Compound	Case	Functional	Remark	Result
gaseous Zr(NMe2)(OH)	name: (dimethylamido)(hydroxo)zirconium	ωB97M-V//ωB97X-D3(BJ)	not checked against measurements	anion vertical detachment energy 0.61 eV
gaseous InOI	name: iodooxoindium	ωB97M-V//ωB97X-D3(BJ)	not checked against measurements; spin-contaminated; probably a little low, as the bonds to iodine come out too short	anion vertical detachment energy 3.11 eV
gaseous CF3CH=CHF	name: (E)-1,3,3,3-tetrafluoropropene	CCSD(T)//ωB97X-D3(BJ)	not checked against measurements; the ion is at best metastable	anion vertical detachment energy 0.77 eV
gaseous Ti(OiPr)	name: isopropoxotitanium	ωB97M-V//ωB97X-D3(BJ)	not checked against measurements	anion vertical detachment energy 0.84 eV
gaseous RuF3(OH)	name: trifluoro(hydroxo)ruthenium	CCSD(T)//ωB97X-D3(BJ)	not checked against measurements	anion vertical detachment energy 4.19 eV
gaseous CF3CN	name: trifluoroacetonitrile	B2GP-PLYP-D3(BJ)//ωB97X-D3(BJ)	not checked against measurements	anion vertical detachment energy 1.12 eV
gaseous HfCl(OEt)	name: chloro(ethoxo)hafnium	B2GP-PLYP-D3(BJ)//ωB97X-D3(BJ)	not checked against measurements	anion vertical detachment energy 0.83 eV
gaseous VO2(OH)	name: hydroxodioxovanadium	CCSD(T)//ωB97X-D3(BJ)	not checked against measurements; a large triples correction	anion vertical detachment energy 2.43 eV
gaseous Ru(PF3)2	name: bis(trifluorophosphine)ruthenium	ωB97M-V//ωB97X-D3(BJ)	not checked against measurements	anion vertical detachment energy 2.67 eV
gaseous IrI	name: iridium monoiodide	r2SCAN-D4//ωB97X-D3(BJ)	not checked against measurements; a ground state's spin is unsure; probably a little low, as the bonds to iodine come out too short	anion vertical detachment energy 2.26 eV
gaseous Ta(SH)3	name: tris(sulfanyl)tantalum	PBE0-D3(BJ)//ωB97X-D3(BJ)	not checked against measurements	anion vertical detachment energy (the anion is rearranged) 2.13 eV
gaseous CHFClI	name: chlorofluoroiodomethane	PBE0-D3(BJ)//ωB97X-D3(BJ)	not checked against measurements; not a one-electron transition, so may not be a spectrum's first strong band	anion vertical detachment energy (the anion is in loosely held pieces) 3.34 eV
gaseous RuI	name: ruthenium monoiodide	B2GP-PLYP-D3(BJ)//ωB97X-D3(BJ)	not checked against measurements; not a one-electron transition, so may not be a spectrum's first strong band; probably a little low, as the bonds to iodine come out too short	anion vertical detachment energy 1.57 eV
gaseous HfCl(OMe)	name: chloro(methoxo)hafnium	PBE0-D3(BJ)//ωB97X-D3(BJ)	not checked against measurements	anion vertical detachment energy 0.90 eV
gaseous Ni(O2CH)2	name: bis(formato)nickel	PBE0-D3(BJ)//ωB97X-D3(BJ)	not checked against measurements	anion vertical detachment energy 2.20 eV
gaseous N2O	name: nitrous oxide	r2SCAN-D4//ωB97X-D3(BJ)	not checked against measurements; the ion is at best metastable	anion vertical detachment energy 1.62 eV
gaseous 1,3-C4F6	name: hexafluoro-1,3-butadiene	ωB97M-V//ωB97X-D3(BJ)	not checked against measurements	anion vertical detachment energy 1.84 eV
gaseous ZnMe2(NCMe)	name: (acetonitrile)dimethylzinc	B2GP-PLYP-D3(BJ)//ωB97X-D3(BJ)	not checked against measurements; the ion is at best metastable	anion vertical detachment energy 1.24 eV
gaseous SiEtF3	name: ethyltrifluorosilane	r2SCAN-D4//ωB97X-D3(BJ)	not checked against measurements; the ion is at best metastable	anion vertical detachment energy 1.67 eV
gaseous ReCl	name: rhenium monochloride	CCSD(T)//ωB97X-D3(BJ)	not checked against measurements	anion vertical detachment energy 1.90 eV
gaseous HfF4(NHMe2)	name: (dimethylamine)tetrafluorohafnium	ωB97M-V//ωB97X-D3(BJ)	not checked against measurements; the ion is at best metastable	anion vertical detachment energy 0.81 eV
gaseous OsCl	name: osmium monochloride	CCSD(T)//ωB97X-D3(BJ)	not checked against measurements	anion vertical detachment energy 2.36 eV
gaseous IrCp(py)	name: (cyclopentadienyl)(pyridine)iridium	PBE0-D3(BJ)//ωB97X-D3(BJ)	not checked against measurements; the ion is at best metastable	anion vertical detachment energy (the anion is rearranged) 1.39 eV
gaseous LuI	name: lutetium monoiodide	r2SCAN-D4//ωB97X-D3(BJ)	not checked against measurements; includes a large, rough spin-orbit shift; more diffuse functions might bind the anion more; probably a little low, as the bonds to iodine come out too short	anion vertical detachment energy 0.68 eV